Computed values

| formula | case | functional | remark | result |
|---|---|---|---|---|
| germanium-alloyed rutile TiO₂ containing 2 Ge in place of Ti per 8 formula units | one quasi-random cell, stress-free, space group Cm, the ideal rutile cell's axes a ≤ b, single domain at 0 K and fixed strain | r²SCAN+rVV10 with PBEsol's Born charges and ε∞ | this method missed its lab check; a very soft mode makes the permittivity uncertain along one axis; functionals disagree on whether it's polar; undoped rutile TiO2 comes out much too soft | mean zero-frequency dielectric permittivity ε(0) 211; static dielectric constant along a 283; total (electronic + ionic) dielectric constant along b 283; ε_c(0) 68.4 |
| reaction Ti(N(CH3)2)Cl2* → TiCl2* + N(CH3)2* on Si-terminated C54-TiSi2(111) | - | r²SCAN+rVV10//rev-vdW-DF2 | the same calculation in rev-vdW-DF2 missed its lab check | E_a from the adsorbed reactant 0.40 eV |
| Na–Xe pair (neutral atoms, isolated) | lowest electronic state found, relative to the separate atoms | scalar-relativistic r²SCAN | not checked against measurements; the basis may hold a barely bound electron too tightly | interatomic potential energy U(r) at r = 0.35 Å 2996.3 eV |
| W_i in amorphous Hf₄₁Si₁₁N₄₈ | relaxed from the largest voids, mean over sites | r2SCAN | a learned potential made the glass | net Bader charge on W at the saddle point of the lowest-barrier jump 0.57 e; Bader volume of W at the transition state of the easiest hop 18.5 Å3; on-site magnetic moment of tungsten at the saddle point of the lowest-activation-energy hop 0.0 μ_B; distance from W to its nearest atom at the easiest hop's saddle 2.05 Å |
| Cu_i in amorphous AlN | charge +1, mean over cells | r2SCAN | a learned potential made the glass | Bader charge of Cu at the migration saddle point 0.31 e; total magnetisation at the diffusion saddle point 0 μ_B; NN distance of Cu (migration transition state, TS) 1.95 Å; E_strain of the glass (transition state of migration) 2.12 eV |
| amorphous oxide of In and Ga in the atomic ratio 2:1 | O atom (bonded to 4 In; 3.60 Å from the defect) at an O vacancy (charge 0; the missing O was bonded to 3 In and 1 Ga; nearest metals In at 1.7 Å, In at 2.0 Å, Ga at 2.2 Å, In at 2.7 Å and Ga at 3.3 Å) | r2SCAN | not checked against measurements; a learned potential made the glass; includes a lasting rearrangement of the glass; with the core hole its sign may differ | initial-state contribution to the O 1s binding energy shift from the average over O atoms in the defect-free film 0.36 eV; O 1s binding energy shift without final-state effects, relative to the same atom in the absence of the defect 0.31 eV |
| a single Mg adatom on Mg(0001) | - | PBEsol | the same calculation in r2SCAN+rVV10 missed its lab check on barriers | surface migration energy by the hopping mechanism, easiest direction 0.015 eV |
| elementary step *Zn(C₂H₅) + *H → *Zn + *C₂H₆ over Ir(111) | - | harmonic transition-state theory on rev-vdW-DF2 | this method missed its lab check on barriers | log₁₀(k_1/s⁻¹), forward step, per site with θ = 1 for each adsorbed reactant, T = 200 °C 1.8; log₁₀(k_1/s⁻¹), forward step, per site with θ = 1 for each adsorbed reactant, T = 300 °C 3.6; log₁₀(k_1/s⁻¹), forward step, per site with θ = 1 for each adsorbed reactant, T = 400 °C 4.9; log10 of the reverse rate coefficient in s⁻¹ per surface site at 300 °C, for unit coverages of the reacting species 3.5 |
| gas-phase dissociative ionization e⁻ + GeMeF2 → GeF2⁺ + CH3 + 2 e⁻ | - | CCSD(T)//ωB97X-D3(BJ) | not checked against measurements | reaction threshold energy from thermochemistry at 0 K 12.57 eV |
| reaction Ti(CH3)* → Ti* + CH3* on Si-terminated TiSi(210) (axes b < c < a) | - | RPBE//rev-vdW-DF2 | this method puts whole depositions too far uphill | reaction energy at infinite separation of the adsorbed species 0.83 eV |
| gas-phase dissociative electron attachment e⁻ + Ti(OMe)3 → Ti(OMe)2⁻ + OCH3 | - | PBE0-D3(BJ)//ωB97X-D3(BJ) | not checked against measurements | reaction threshold energy from thermochemistry at 0 K 4.05 eV |
| Si | interstitial Cr next to substitutional C, in its lowest form at each charge | DD-r²SCAN | the pair may not be bound | lowest principal elastic dipole moment at charge +1 and E_F = E_v (positive sign: defect expands the lattice) -11.5 eV; middle eigenvalue of the elastic dipole tensor, charge state +1, E_F at the valence band maximum (positive for lattice expansion) -8.7 eV; largest principal elastic dipole component, q = +1, Fermi level referenced to and set at the VBM (positive sign for lattice dilation) -7.0 eV |
| gas-phase protolysis RuCp2 + N2H4 → Ru(NH2NH)Cp + CpH | - | ωB97X-D3(BJ) | - | distance between the newly bonded Ru and N atoms in the first product 1.89 Å; Mayer bond order of the first product's new ruthenium–nitrogen bond 1.05; Ru Hirshfeld charge (first product) 0.26 e; length of the newly formed H–C bond in the second product 1.11 Å; Mayer bond order of the new H-C bond in the second product 0.92 |
| I-transfer step from adsorbed WOI₄ to the W(110) surface, WOI₄* → WOI₃* + I* | - | harmonic transition-state theory on optB88-vdW//rev-vdW-DF2 | the same calculation in rev-vdW-DF2 missed its lab check on barriers; a reactant or product has no intact minimum | log10 of the reverse rate coefficient in s⁻¹ per surface site at 300 °C, for unit coverages of the reacting species 4.5 |
| WCl₆(g) + 5 SiH₂Cl₂(g) → WSi₂(s) + 3 SiCl₂(g) + 10 HCl(g) | - | rev-vdW-DF2 | this method missed its lab check, putting depositions too far uphill | reaction energy (electronic) 7.27 eV; Gibbs free energy of reaction at 200 °C and 1 bar partial pressure of each gas 2.36 eV; Gibbs free energy of reaction at 300 °C and 1 bar partial pressure of each gas 1.40 eV; Gibbs free energy of reaction at 400 °C and 1 bar partial pressure of each gas 0.45 eV |
| gas-phase reaction Al(Me-amd)Cl2 → Al(Me-amd)Cl + Cl | Me-amd: N,N'-dimethylacetamidinate | r²SCAN-D4//PBE0-D3(BJ) | not checked against measurements | reaction enthalpy Δ_rH at T = 298 K 509.7 kJ/mol |